With r2SCAN ΔSCF on r2SCAN+rVV10 geometries, we obtain for a Cl atom (bonded to Ge of the surface) of the adsorbed product of the step ZrCl4 → ZrCl3* + Cl* on bare Ge(100) slab with p(2×2) dimer buckling (θ = 0.78 nm⁻²) (remark: its lab check passed, but had no case like this; the product may have lower forms) a Cl 2p3/2 binding energy (referenced to the vacuum level of the adsorbate-free surface, calibrated to one measured line) of 203.06 eV.

Calculations on molecular O2 at an interstitial site in a-In-Zn-O (In:Zn atomic ratio 1:2) (at a site beside a void where it rests at charge 0 as a triplet O2 molecule, with O bonded to Zn at 2.25 Å, Zn at 2.41 Å, and O bonded to no metal, Fermi level at the conduction band minimum, against O2 gas) with DD-PBE0 (remark: a learned potential made the glass; not checked against measurements, and a related check on crystals missed; without dispersion; one site in one model) yield an E_f (q = -2) of -0.23 eV.

Calculations on a Zn atom (neighbours O at 1.90, 2.03 and 2.06 Å; H at 1.70 Å; nearest metal Zn at 2.83 Å; 1.7 Å from the defect) at two interstitial H from a split H2 (charge 0; as one H on metal and a hydroxyl; the metals nearest to either H are Zn at 1.7 Å, In at 2.1 Å, In at 2.6 Å, In at 2.8 Å and In at 2.9 Å) in amorphous indium zinc oxide with an atomic In:Zn ratio of 2:1 with LAK on r2SCAN geometries (remark: such values missed their lab check; a learned potential made the glass) yield a C_Q(⁶⁷Zn) of -22.2 MHz and a quadrupolar asymmetry parameter ηQ of 0.32.

Calculations on Rh(acac)(cod) adsorbed on Rh(211) precovered with 4.5 Si per nm² (1.78 nm² cell, acac: acetylacetonate, cod: 1,5-cyclooctadiene) with rev-vdW-DF2 yield a maximum Rh-C bond length within the adsorbate of 2.13 angstrom.

Calculations on bulk ZnTe (F-43m) in which 3.12% of the zinc sites are occupied by lithium (impurity density 5.6×10²⁰ cm⁻³) (periodic doping, neutral charge state, lattice vectors held at pristine r2SCAN+rVV10 values, SOC off) with LAK on r2SCAN geometries (remark: the same calculation in HSE06 missed its lab check) yield a band-filling shift of the absorption edge for as many holes in the rigid bands of the dopant-free host of 0.291 eV, a Drude effective mass for an equal density of holes in the rigid bands of the undoped host of 0.528 m₀ and a ħω_p (unscreened, undoped host in the RBA, equal hole density) of 1.21 eV.

Calculations on layered hexagonal (held flat) GaN with Zn on 16.7% of the cation sites and Sn on 16.7% of the cation sites (stress-free, one quasi-random Ga32Zn8Sn8N48 cell) with r2SCAN+rVV10 (remark: not checked against measurements) yield an energy relative to the wurtzite phase of 388.5 meV per formula unit.

With r²SCAN, we obtain for S at a vacancy trap on the N sublattice of zirconium(III) nitride (space group Fm-3m) (S coordination: 6 Zr, incl. E_f(V_N) vs. elemental N, S source: S2 gas) (remark: not checked against measurements) a solution energy without ZPE correction of 1.99 eV and a zero-point-corrected energy of solution ΔE_sol of 2.05 eV.

Calculations on a nearest-neighbor Be_Al–Sc_Al pair in wurtzite aluminium nitride (charge +1, spin 1, about C1 symmetry, nucleus: Al with 4 N at 1.85 to 1.94 Å, 3.81 Å from the atom with the most spin) with PBEsol on HSE06 geometries (remark: not a gapped ground state in this method; the isotropic part lacks core polarization) yield an isotropic ²⁷Al HFCC of -7.77 MHz and a ²⁷Al dipolar hyperfine coupling b (A∥ = a_iso + 2b) of 0.48 MHz.